DFT (r2SCAN) gives Au2NiAl in P4/mmm a shortest Au–Al bond length of 2.71 angstrom and a shortest Au–Ni bond length of 2.71 angstrom.
DFT (r2SCAN) predicts that MgAgIn2 in I4/mmm has a worst-axis ρ0λ of 12.8 ×10⁻¹⁶ Ω m².